Simulation summary

BaY2S4 [Cmcm] by r2SCAN+rVV10 → m_h* along c 1.1 m₀, m_h* along a 1.6 m₀, b-axis hole mass m_h,b 1.9 m₀
AgCrF4 [Pmna] by r2SCAN+U → m_h* along c 5.7 m₀, b-axis hole mass m_h,b 7.9 m₀, m_h* along a 14 m₀
Cd1 O6 Pt3 [Cmmm, no. 65] by r²SCAN → m_h* along c 0.29 m₀, b-axis hole mass m_h,b 35 m₀
Cu1 O8 Se2 Tl1 [R-3, no. 148] by r²SCAN → m_h (∥ ab) 2.5 m₀, m_h* along c 6.9 m₀
Be2 H7 Li2 Rb1 [Pnma, no. 62] by r²SCAN → m_h* along a 1.4 m₀, b-axis hole mass m_h,b 2.5 m₀, m_h* along c 2.9 m₀
Bi1 Br6 Cs1 Tl2 [R3, no. 146] by r2SCAN+rVV10 → m_h (∥ ab) 1.6 m₀, m_h* along c 6.0 m₀
Cl3 Fr1 H2 [C2/c, no. 15] by r2SCAN+rVV10 → effective mass of holes along c* 2.0 m₀, m_h* along a 6.3 m₀, b-axis hole mass m_h,b 6.4 m₀
In2 Na2 Se6 Sn1 [C2/m, no. 12] by r2SCAN+rVV10 → b-axis hole mass m_h,b 0.39 m₀, m_h* along a 0.85 m₀, effective mass of holes along c* 5.3 m₀
Ga2 Nd4 O9 [P21/c, no. 14] by r²SCAN → hole band mass in a direction inclined at 5° to [100] 3.9 m₀, effective hole mass along a direction tilted 5° from the normal to the a–b plane 8.7 m₀, b-axis hole mass m_h,b 12 m₀
ordered SiTe1.5S0.5 [Cm, no. 8] by r2SCAN+rVV10 → b-axis hole mass m_h,b 1.1 m₀, m_h* (28° from c) 1.2 m₀, valence-band hole effective mass at an angle of 28° to the reciprocal axis a* 2.7 m₀
F1 La2 N1 Te1 [I-4m2, no. 119] by r²SCAN → m_h (∥ ab) 0.95 m₀, m_h* along c 10 m₀
Bi1 Na2 P1 Rb4 [P-6m2, no. 187] by r2SCAN+rVV10 → m_h (∥ ab) 1.9 m₀, m_h* along c 11 m₀
F6 In1 K1 Pb1 [Imma, no. 74] by r²SCAN → m_h* along a 1.3 m₀, b-axis hole mass m_h,b 10 m₀
Cl9 Cs1 W3 [P-3, no. 147] by r2SCAN+U+rVV10 → m_h (∥ ab) 4.9 m₀, m_h* along c 3.2 m₀
Ba7Cr(BO3)6 [P-1] by r2SCAN+U → m*_h (5° off [101]) 8.6 m₀, m*_h (7° off [011]) 16 m₀, m*_h (12° off [110]) 28 m₀
As8 O18 Th1 [C2/c, no. 15] by r²SCAN → m_h* (15° from c) 2.3 m₀, b-axis hole mass m_h,b 3.3 m₀, valence-band hole effective mass at an angle of 15° to the reciprocal axis a* 4.3 m₀
K1 Mg1 O4 V1 [R-3, no. 148] by r²SCAN → m_h (∥ ab) 9.9 m₀, m_h* along c 16 m₀
C18H16CuNa2O16 [P-1, no. 2] by r2SCAN+rVV10 → m*_h (9° off [10−1]) 7.6 m₀, m*_h (20° off [1−11]) 45 m₀
Cl3 Ir1 Te6 [R-3c, no. 167] by r2SCAN+rVV10 → m_h (∥ ab) 0.63 m₀, m_h* along c 0.93 m₀
CdSiN2 [I-42d] by r²SCAN → m_h (∥ ab) 1.1 m₀, m_h* along c 1.4 m₀
Na3MoF7 [Cm] by r2SCAN+U → b-axis hole mass m_h,b 22 m₀, m_h* (15° from c) 25 m₀
C7H10O4S2 [Cc, no. 9] by r2SCAN+rVV10 → effective hole mass along a direction tilted 2° from the normal to the a–b plane 13 m₀, b-axis hole mass m_h,b 14 m₀
Mg1 Na2 O8 P2 Sr1 [P21/c, no. 14] by r²SCAN → m*_h (8° off [101]) 8.9 m₀, b-axis hole mass m_h,b 11 m₀, m*_h (13° off [10−1]) 12 m₀
Cd1 O4 Rb2 Th1 [P2/m, no. 10] by r²SCAN → hole band mass in a direction inclined at 3° to [100] 1.5 m₀, b-axis hole mass m_h,b 2.6 m₀, effective hole mass along a direction tilted 3° from the normal to the a–b plane 11 m₀